Computed values

Formula; Space group; Case; Method; Remark; ΔEf [eV]
Al2 Mg2 Se3 Te2; P-3m1, #164; V_Te^{0} defect, 63-atom supercell, referenced to the pure elements; r2SCAN; doubtful: it includes the strain energy of another functional's geometry; 3.05
Al1 Ba1 Ir1 O6; P312, #149; Ar_i^{0} defect, 54-atom supercell, referenced to the pure elements; r2SCAN; -; 2.21
Cr1 O4 Sc1 Zn1; Imma, #74; V_Zn^{0} defect, 28-atom supercell, referenced to the pure elements; r²SCAN+rVV10; -; 4.71
Hf1 Sb1 Y1; P4/nmm, #129; H_i^{0} defect, 24-atom supercell, referenced to the pure elements; r2SCAN; -; -0.70